| compound | space group | system | functional | remark | result | experimental value |
|---|---|---|---|---|---|---|
| LaIrGe2Si | I4mm | (100) surface, 8.8 Å film | SevenNet-0 (machine-learned potential) | - | surface formation energy 0.83 J m-2 | - |
| monoclinic SnGeSTe | Pm, monoclinic | neutral vacant Ge site, 32-atom supercell | DFT-PBEsol | - | calculated E_LUMO − E_HOMO 0.000 eV | - |
| orthorhombic V2Pd3 | Cmcm, orthorhombic | - | MEAM (force field) | without LO-TO splitting | highest-frequency Γ mode without LO–TO splitting 247 1/cm | - |
| tetragonal RaPo3(100) slab | P4/mbm, tetragonal | film 16.5 angstroms in thickness | hybrid DFT (HSE06) | - | ionization energy 5.08 eV | - |
| Sc2IrNi3 | R-3m | Mn substituting for Sc, 1 in 8 | hybrid DFT (HSE06) | doubtful: the cell isn't fully relaxed | substitution energy 0.38 eV | - |
| trigonal NaAg2TlSe2(11-20) slab | P-3m1, trigonal | film 11.1 angstroms in thickness | DFT (r2SCAN) | - | electron affinity χ 3.89 eV | - |
| InGaPSb | Pmm2 | (100) surface, 10.5 Å film | DFT-PBEsol | - | surface formation energy 0.44 J m-2 | - |
| orthorhombic Y4CN(110) slab | Imma, orthorhombic | film 7.5 angstroms in thickness | DFT-PBEsol | - | density of states within about 0.2 eV of the Fermi energy 0.928 states/eV per atom | - |
| monoclinic Cu2GeTe3 | Cm, monoclinic | Re on the Ge site, 1 of 5 replaced | DFT (r2SCAN) | - | unit-cell parameter a 7.311 Å; lattice constant b 12.61 Å; unit cell dimension c 4.263 Å; mean distance between the dopant and its 4 nearest neighbours 2.547 Å; relative variation of the volume per atom -0.705 % | - |
| Hf2AlGe4 | P-4m2 | W substituting for Hf, 1 in 8 | TM | doubtful: it includes the strain energy of another functional's geometry | substitution energy 1.99 eV | - |
| trigonal CuZnOS(11-20) slab | P3m1, trigonal | film 8.3 angstroms in thickness | DFT (r2SCAN) | - | work function Φ 5.84 eV | - |
| Sb2S3 | - | neutral Sb-on-S antisite (2-fold site) in a sheet, 30-atom cell | HSE03 | doubtful | electron affinity χ 4.53 eV | - |
| tetragonal Ti3CuPt2 | P4/mmm, tetragonal | - | DFT-PBEsol | - | density of states within about 0.4 eV of the Fermi energy 1.090 states/eV per atom; VRH shear modulus G 75.22 GPa; Hill-averaged Young's modulus 199.2 GPa; elastic stiffness constant C11 283.4 GPa; elastic stiffness constant C12 123.0 GPa; elastic stiffness constant C13 154.8 GPa | - |
| chalcopyrite ZnGeAs2 | - | Br on the As site, 1 of 16 replaced | GW (G₀W₀@HSE06) | - | calculated widest gap in the density of states around EF 0.903 eV; calculated E_LUMO − E_HOMO 0.903 eV | undoped ZnGeAs2 (I-42d): band gap = 1.15 eV |
| CdHg3S4 | P-43m | - | AM05 | - | calculated energy band gap 0.00 eV | - |
| hexagonal Nb4ZnSnC2(11-20) slab | P-6m2, hexagonal | film 6.3 angstroms in thickness | PET-MAD-S 1.6 (machine-learned potential) | - | surface formation energy 2.26 J m-2 | - |
| monoclinic MoVSeTe3 | C2/m, monoclinic | two-dimensional (2D) nanosheet, 4-layer | hybrid DFT (HSE06) | - | work function Φ 5.03 eV | - |
| monoclinic LaScNiS3(010) slab | P21/m, monoclinic | film 5.6 angstroms in thickness | r2SCAN+rVV10 | - | surface formation energy 1.28 J m-2 | - |
| tetragonal Ti2Ag5(110) slab | I4/mmm, tetragonal | film 10.2 angstroms in thickness | DFT (r2SCAN) | - | surface formation energy 1.45 J m-2 | - |
| monoclinic Cu4CoSn2S7 | C2, monoclinic | - | hybrid DFT (HSE06) | not the ground state | magnetization M 0.21 μB per atom | - |
| orthorhombic KTl2Br3(010) slab | Immm, orthorhombic | film 9.8 angstroms in thickness | DFT (r2SCAN) | - | surface formation energy 0.12 J m-2 | - |
| CdCl2-type NiO2 | - | two-dimensional (2D) nanosheet, 3-layer | HSE06+D3 | - | calculated energy band gap 2.82 eV | - |
| rhombohedral SrNiCu2Ga4 | R-3m, rhombohedral | Co on the Ni site, 1 of 4 replaced | DFT (r2SCAN) | - | density of states within about 0.4 eV of the Fermi energy 0.358 states/eV per atom | - |
| monoclinic Sr2Ag(010) slab | C2/m, monoclinic | film 8.6 angstroms in thickness | rev-vdW-DF2 | - | work function Φ 2.67 eV | - |